DFT results

1. Ba$_3$SrSbBr$_5$ (Imm2): r2SCAN ε$_∞$ (isotropic average) 3.866, polarization-averaged long-wavelength refractive index 1.966
2. magnesium boron nitride (Mg$_3$BN$_3$) (P4/mmm): HSE06 (remark: without LO-TO splitting) highest Γ-point phonon frequency 1796 cm-1